Simulation summary

Zr substituting for Ni at the Σ5 (210)[001] symmetric tilt grain boundary in CsCl-type NiAl, zirconium at an areal density of one atom per 0.37 nm² of interface, tensile loading normal to the interface at 0 K, transverse lattice held constant, 88-site bicrystal with a minimum width of 5.7 Å and interfaces 14 Å apart, strain based on the impurity-free bicrystal's length; r²SCAN; distance between the Al-Ni neighbours that the load stretches most (at 0% strain): 2.56 Å; largest void radius r<sub>void</sub> to the nearest atomic center at ε = 0%: 2.0 Å